Within GGA-PBEsol, nitrogen incorporated on the sulfur sublattice in Mg4SSeTe2 (Amm2) (substituted fraction x = 1/4) is found to have a lattice constant a of 8.342 Å, a lattice constant b of 8.609 Å, a lattice constant c of 12.23 Å, a mean distance from the doped site to its 4 nearest neighbours of 2.033 Å and a change in volume per atom of -3.736 %.
GeSi2N4 (Pm) was studied in GGA-PBE, where its lattice constant a equals 7.812 Å, its lattice constant b equals 2.996 Å and its lattice constant c equals 7.841 Å.
Within GGA-PBE, FeCoNi (P2/m) is found to have a lattice constant a of 4.359 Å, a lattice constant b of 2.504 Å, a lattice constant c of 6.141 Å, a density of 8.596 g/cm³, a mean distance to the nearest neighbour of 2.489 Å and a β of the conventional cell of 90.06 °.
Within GGA-PBEsol, a (001) film of MgO (approximately 10 Å thick) is found to have a lattice constant a of 2.983 Å, a mean distance to the nearest neighbour of 2.102 Å and a height between the outermost atoms of 8.491 Å.
FeCo3Pd2 (P3m1) was studied in GGA-PBEsol, where its lattice constant a equals 2.600 Å and its lattice constant c equals 24.84 Å.
ScAg2 (I4/mmm) was studied in GGA-PBE, where its lattice constant a equals 3.568 Å, its lattice constant c equals 8.969 Å, its density equals 7.582 g/cm³, its mean distance to the nearest neighbour equals 2.931 Å and its shortest distance between two atoms equals 2.931 Å. As measured, it has a = 3.519, c = 8.992 Å (MoSi2 type).
Within GGA-PBE, SnSi2 (C2/m) is found to have a lattice constant a of 13.63 Å, a lattice constant b of 4.134 Å and a lattice constant c of 5.878 Å.
Within GGA-PBE, arsenic incorporated on the selenium sublattice in Sn4S5Se2Te (Cm) (substituted fraction x = 1/4) is found to have a lattice constant a of 13.20 Å, a lattice constant b of 7.614 Å, a lattice constant c of 7.676 Å, a mean distance from the doped site to its 3 nearest neighbours of 2.760 Å and a change in volume per atom of -1.258 %.
Indium incorporated on the silver sublattice in AgCuAl2 (Pmm2) (with 25% indium) was studied in GGA-PBE, where its lattice constant a equals 2.894 Å, its lattice constant b equals 4.259 Å, its lattice constant c equals 5.222 Å, its mean distance from the doped site to its 12 nearest neighbours equals 2.948 Å and its change in volume per atom equals 4.740 %.
ordered MgS0.8Te0.2 (I-4m2) was studied in GGA-PBEsol, where its lattice constant a equals 4.134 Å, its lattice constant c equals 28.56 Å, its density equals 2.567 g/cm³, its mean distance to the nearest neighbour equals 2.490 Å and its shortest distance between two atoms equals 2.459 Å.
Indium incorporated on the cadmium sublattice in ordered Cd0.75Zn0.25S (P-43m) (substituted fraction x = 1/12) was studied in DFT-LDA, where its lattice constant a equals 5.678 Å, its mean distance from the doped site to its 4 nearest neighbours equals 2.507 Å and its change in volume per atom equals 1.208 %.
Within DFT-LDA, SnGe3Si2N8 (Pm) is found to have a lattice constant a of 7.869 Å, a lattice constant b of 3.061 Å and a lattice constant c of 8.031 Å.
Within r2SCAN+D3(BJ), phosphorus incorporated on the selenium sublattice (site 1 of 5) in ordered Hf0.6Zr0.4Se2 (P-3m1) (substituted fraction x = 1/30) is found to have a lattice constant a of 3.762 Å, a lattice constant c of 30.62 Å, a mean distance from the doped site to its 3 nearest neighbours of 2.540 Å and a change in volume per atom of -1.226 %.
Oxygen incorporated on the nitrogen sublattice in BC2N (P222_1) (-0.8% biaxial strain in the (010) plane, 1/8 doping) was studied in GGA-PBEsol, where its lattice constant a equals 3.553 Å, its lattice constant b equals 3.673 Å, its lattice constant c equals 3.559 Å, its mean distance from the doped site to its 4 nearest neighbours equals 1.712 Å and its change in volume per atom equals 0.933 %.
ordered W0.5Mo0.5C (P-3m1) was studied in DFT-LDA, where its lattice constant a equals 2.882 Å and its lattice constant c equals 5.682 Å.
Within GGA-PBE, hexagonal ZnTe (P6_3mc) is found to have a lattice constant a of 4.357 Å and a lattice constant c of 7.171 Å. When ZnTe (P63mc) is measured, a = 4.31, c = 7.09 Å (hexagonal high-temperature form, high-temperature form, above 430 C).
ordered Ge0.9Si0.1 (R3m) was studied in GGA-PBEsol, where its lattice constant a equals 3.996 Å and its lattice constant c equals 48.80 Å.
A sheet of Sn2SiGeSe8 was studied in GGA-PBE, where its lattice constant a equals 7.449 Å, its lattice constant b equals 12.92 Å, its mean distance to the nearest neighbour equals 2.568 Å, its height between the outermost atoms equals 3.138 Å and its mean distance from Se to its 3 nearest neighbours equals 2.645 Å.
Within r2SCAN+D3(BJ), bismuth incorporated on the tungsten sublattice (next to 6 Te) in WSeTe (P-6m2) (substituted fraction x = 1/8) is found to have a lattice constant a of 3.428 Å, a lattice constant c of 14.40 Å, a mean distance from the doped site to its 6 nearest neighbours of 3.026 Å and a change in volume per atom of 6.249 %.
Within PBE+D3(BJ), ZrSnS4 (C2/m) is found to have a lattice constant a of 13.02 Å, a lattice constant b of 3.638 Å, a lattice constant c of 6.392 Å, a density of 4.201 g/cm³, a mean distance to the nearest neighbour of 2.556 Å and a β of the conventional cell of 118.0 °.
Within GGA-PBEsol, barium incorporated on the potassium sublattice in perovskite KNiF3 (Pm-3m) (with 25% barium) (remark: doubtful: the cells may be in different spin or electronic states, so their differences needn't come from the stated change) is found to have a lattice constant a of 4.056 Å, a mean distance from the doped site to its 12 nearest neighbours of 2.807 Å and a change in volume per atom of 8.051 %.
Magnesium incorporated on the aluminum sublattice (site 2 of 2) in In2Al2PAs3 (R3m) (substituted fraction x = 1/8) was studied in DFT-LDA, where its lattice constant a equals 4.086 Å, its lattice constant c equals 40.27 Å, its mean distance from the doped site to its 4 nearest neighbours equals 2.530 Å and its change in volume per atom equals 0.715 %.
Within r2SCAN meta-GGA, Cd substituting for Cu in AgCu (P4/nmm) (25% Cd) is found to have a lattice constant a of 2.845 Å, a lattice constant c of 7.671 Å, a mean distance from the doped site to its 12 nearest neighbours of 2.785 Å and a change in volume per atom of 7.750 %.
Cadmium incorporated on the gallium sublattice (next to 1 Ga and 3 S) in ordered GaSe0.5S0.5 (P-6m2) (substituted fraction x = 1/16) was studied in PBE+D3(BJ), where its lattice constant a equals 3.729 Å, its lattice constant c equals 15.39 Å, its mean distance from the doped site to its 4 nearest neighbours equals 2.519 Å and its change in volume per atom equals -0.022 %.